Compound & Symmetry & Case & Functional & Result \\
\hline
β′-AuZn & - & -1% biaxial strain in the (001) plane & PBEsol & density of states N(E) averaged over approximately E$_F$ ± 0.2 eV 0.237 states/eV per atom; avg. Fermi velocity v$_F$ 14.55 10⁵ m/s; ⟨σ$_∥$⟩ (tension positive) 0.218 GPa \\
Al$_2$CoRu & I4$_1$/amd, no. 141 & - & PBEsol & mean atomic volume 12.3 A^3/atom \\